Simulation summary

At the PET-MAD-S 1.6 (machine-learned potential) level, W2GeSi3 in Cm (-1% uniaxial strain along [001]) shows a volume per atom of 13.7 Å^3/atom.
According to GGA-PBE, Zn3PbSSe2Te in Pm has an average Pb-site bond length (4 nearest neighbors) of 3.029 angstrom.
According to DFT-LDA, B3P2As in I-4m2, tetragonal (uniaxial strain ε = -0.5% along [100]) has a mh* (harmonic average over directions) of 0.265 m₀, an elastic strain energy of 0.364 meV atom⁻¹ and an applied uniaxial stress (σ > 0 for tension) of -1.866 GPa.
At the MACE-MPA-0 (machine-learned potential) level, SrHfO3 in P4/mbm shows a relative energy E_rel (reference: I4/mcm structure) of 6.67 meV atom⁻¹.